DFT results

When tetragonal Si$_2$GeC [P-4m2] is calculated with TM, the near-Fermi-level density of states (DOS, window half-width ≈ 0.4 eV) is 0.191 states/eV per atom.

When orthorhombic MoScB$_2$ [Amm2] is calculated with PBEsol, the E$_f$ is -0.64 eV/atom.

We ran r²SCAN on monoclinic Mg$_6$Ca$_3$Sr$_2$Ba [C2/m] and found that its bulk modulus B$_0$ is 22 GPa.

When tetragonal Mg$_5$Se$_2$Te$_3$ [I-4m2] (uniaxially strained by -0.8% along [001]) is calculated with SevenNet-0 (machine-learned potential), the strain energy is 0.165 meV/atom and the uniaxial normal stress (compression negative) is -0.209 GPa.

We ran LDA on GaAl3As2Bi2 [P3m1] and found that its minimum optical phonon frequency ω$_{min}$ at the Γ point (imaginary modes negative) is 31.51 1/cm.

When tetragonal Cu$_3$Ag$_5$ [P4/mmm] is calculated with PBEsol, the near-Fermi-level density of states (DOS, window half-width ≈ 0.2 eV) is 0.274 states/eV per atom.

When trigonal Sn$_4$S$_3$Se$_3$Te$_2$ [P3m1] is calculated with HISS, the computed energy gap is 0.00 eV.

When Cs2Pb2STe2 [C2/m] is calculated with PBEsol, the E$_f$ is -0.69 eV/atom.